First-principles data

Lu2SrO4 [Cmcm, #63]; r2SCAN; shear modulus of elasticity 74 GPa; modulus of elasticity 188 GPa
SnSc3N2 [P63/mmc, #194]; r2SCAN; shear modulus of elasticity 99 GPa; modulus of elasticity 240 GPa
Cu5Mg [R32, #155]; r2SCAN; shear modulus of elasticity 38 GPa; modulus of elasticity 104 GPa
MoNb7Li24O32 [Cm, #8]; r2SCAN; shear modulus of elasticity 64 GPa; modulus of elasticity 159 GPa